Within rev-vdW-DF2, SiH2Cl2* → SiHCl2* + H* on Ni/Si-terminated NiSi(111) with 1.9 Me-amd per nm² (1.54 nm² cell, Me-amd: N,N'-dimethylacetamidinate) (remark: the barrier may be too high, as the path starts above the reactants' lowest state; the layer rearranges into a higher form than its reference, and a lower one may exist; the search may have missed a lower arrangement of the layer; the saddle is mainly another motion than the bond's breaking) is found to have a Si-H distance in the transition state (breaking bond) of 1.52 Å, a magnitude of the transition state's imaginary frequency (rigid slab) of 62 cm-1, a net Bader charge on the adsorbate in the transition state of -0.23 e and a zero-point correction to the forward barrier of -0.04 eV.

the reaction SiH4* + Cl* → SiH3* + HCl* on Si-terminated CoSi2(111) precovered with 9.9 Cl per nm² (1.12 nm² surface supercell) was studied in rev-vdW-DF2 (remark: the layer has a lower arrangement that the search missed; the barrier may be too high, as the path starts above the reactants' lowest state; the surface itself rearranges; the layer rearranges into a higher form than its reference, and a lower one may exist; may include a further rebuilding of the surface), where its Si-H distance in the transition state (breaking bond) equals 1.87 Å, its H-Cl distance in the transition state (forming bond) equals 1.53 Å, its magnitude of the transition state's imaginary frequency (rigid slab) equals 602 cm-1, its net Bader charge on the adsorbate in the transition state equals -0.14 e and its zero-point correction to the forward barrier equals -0.06 eV.